Simulation summary

1. TS1 structure on the aqueous-phase pathway for Ge–Sn scission of GeF3-SnH3 (a molecular model of GeSn) by the HF2⁻ anion, 3 further explicit waters, etchant at 1 mol/L, associative path; at this point: Ge-F forms and H transfer: ωB97M-V/SMD//B3LYP-D4 Ge-Sn Wiberg bond order (bond to the leaving group) 0.84, intrinsic atomic orbital charge on the central Ge 1.35 e, intrinsic atomic orbital charge on the leaving Sn 0.65 e, Ge-F Wiberg bond order (forming bond) 0.16
2. second transition state for Ge–Sn bond breaking in GeSn wet etching by aqueous F⁻ (cluster model GeF3-SnH3), 3 further explicit waters, etchant at 1 mol/L, associative path; at this point: Ge-O forms: ωB97M-V/SMD//B3LYP-D4 Ge-Sn Wiberg bond order (bond to the leaving group) 0.87, intrinsic atomic orbital charge on the central Ge 1.39 e, intrinsic atomic orbital charge on the leaving Sn 0.55 e, Ge-O Wiberg bond order (forming bond) 0.11
3. the second transition state in the aqueous cleavage of the Ge-Sn bond of Ge(OH)3-SnH3 (a cluster model of GeSn) by HF, 3 further explicit waters, etchant at 1 mol/L, associative path; at this point: Ge-Sn breaks: ωB97M-V/SMD//B3LYP-D4 (remark: the vibrations don't confirm a saddle) Ge-Sn Wiberg bond order (bond to the leaving group) 0.08, intrinsic atomic orbital charge on the central Ge 1.84 e, intrinsic atomic orbital charge on the leaving Sn -0.17 e
4. TS3 structure on the Ge–Sn cleavage pathway of GeF3-SnH3 (a molecular model of GeSn) reacting with HF in water, 3 further explicit waters, etchant at 1 mol/L, associative path; at this point: Ge-Sn breaks: ωB97M-V/SMD//B3LYP-D4 Ge-Sn Wiberg bond order (bond to the leaving group) 0.08, intrinsic atomic orbital charge on the central Ge 1.93 e, intrinsic atomic orbital charge on the leaving Sn -0.08 e
5. Ge(OH)3–SnH3 in aqueous solution, reactant, before attack at the bond written as a dash: ωB97M-V/SMD//B3LYP-D4 Ge-Sn Wiberg bond order (bond to the leaving group) 0.86, intrinsic atomic orbital charge on the central Ge 1.27 e, intrinsic atomic orbital charge on the leaving Sn 0.58 e, HOMO energy -9.668 eV, LUMO energy (may be a diffuse state) 0.619 eV
6. intermediate in the aqueous oxidation of the Ge-Sn bond of Ge(OH)3-SnH3 (a cluster model of GeSn) by HO2⁻, 3 further explicit waters, etchant at 1 mol/L, multistep oxidation; at this point: adduct: ωB97M-V/SMD//B3LYP-D4 Ge-Sn Wiberg bond order (bond to the leaving group) 0.85, intrinsic atomic orbital charge on the central Ge 1.26 e, intrinsic atomic orbital charge on the leaving Sn 0.49 e
7. transition state in the aqueous oxidation of the Ge-Sn bond of GeH2(OH)-SnH3 (a cluster model of GeSn) by peracetic acid, 3 further explicit waters, etchant at 1 mol/L, one-step oxidation; at this point: Ge-O forms, Sn-O forms, Ge-Sn breaks and O-O breaks: ωB97M-V/SMD//B3LYP-D4 (remark: probably too high, as this functional overestimates saddles with a long O-O bond) Ge-Sn Wiberg bond order (bond to the leaving group) 0.69, intrinsic atomic orbital charge on the central Ge 0.69 e, intrinsic atomic orbital charge on the leaving Sn 0.62 e, Ge-O Wiberg bond order (forming bond) 0.23